{"compound": "orthorhombic Ni₃B(010)/SnSe(010) [Cmcm] junction", "method": "r²SCAN+rVV10", "d_min (film–substrate) [angstrom]": 2.29, "dipole potential step across the interface [eV]": 0.454}
{"compound": "R-3m Ba2NF(10-14) on Fd-3m Si(100)", "method": "r²SCAN+rVV10", "d_min (film–substrate) [angstrom]": 1.73}
{"compound": "cubic Ti₃InN(111)/orthorhombic AlInN₂(100) [wurtzite (11-20)] junction", "method": "r²SCAN+rVV10", "d_min (film–substrate) [angstrom]": 1.87, "dipole potential step across the interface [eV]": 0.858}
{"compound": "cubic Ca(100)/cubic MgO(100) junction", "method": "r²SCAN+rVV10", "d_min (film–substrate) [angstrom]": 2.48, "dipole potential step across the interface [eV]": 1.10}
{"compound": "cubic YP(100)/rhombohedral CaCN₂(01-12) junction", "method": "r²SCAN+rVV10", "d_min (film–substrate) [angstrom]": 2.41, "dipole potential step across the interface [eV]": 1.09}
{"compound": "orthorhombic NiGe(001)/SiO₂(110) [I-42d] junction", "method": "r²SCAN+rVV10", "d_min (film–substrate) [angstrom]": 1.81}
{"compound": "tetragonal TiAl(101)/orthorhombic Sr₃SiO(100) junction", "method": "r²SCAN+rVV10", "d_min (film–substrate) [angstrom]": 3.02, "dipole potential step across the interface [eV]": 2.20}
{"compound": "cubic Ta(110)/rhombohedral AlF₃(10-14) junction, lattice match 2", "method": "r²SCAN+rVV10", "d_min (film–substrate) [angstrom]": 2.19, "dipole potential step across the interface [eV]": -1.91}
{"compound": "cubic Pt(111)/orthorhombic ScAlO₃(100) junction", "method": "r²SCAN+rVV10", "d_min (film–substrate) [angstrom]": 2.05, "dipole potential step across the interface [eV]": 1.25}
{"compound": "hexagonal Ti₃SiC₂(0001)/trigonal La₂O₃(0001) junction", "method": "r²SCAN+rVV10", "d_min (film–substrate) [angstrom]": 2.08, "dipole potential step across the interface [eV]": 3.03}
{"compound": "cubic Ge(110)/cubic InP(100) junction, lattice match 2", "method": "r²SCAN+rVV10", "d_min (film–substrate) [angstrom]": 2.43}
{"compound": "orthorhombic VB(010)/cubic AlSb(110) junction", "method": "r²SCAN+rVV10", "d_min (film–substrate) [angstrom]": 2.30, "dipole potential step across the interface [eV]": -0.690}